Computed values

Crystal & Symmetry & Method & Formation energy [eV atom⁻¹] \\
\hline
Pd$_{2}$Ga$_{3}$ & P$\bar{3}$m1 & MACE-MPA-0 (machine-learned potential) & -0.54 \\
HfZr$_{2}$N$_{2}$ & Immm & MS-B86bl & -1.38 \\
Ga$_{2}$Si$_{2}$O$_{7}$ & C2/m & r2SCAN meta-GGA & -2.54 \\
Ba$_{2}$AuSb & R$\bar{3}$m & DFT (PBEsol) & -0.91 \\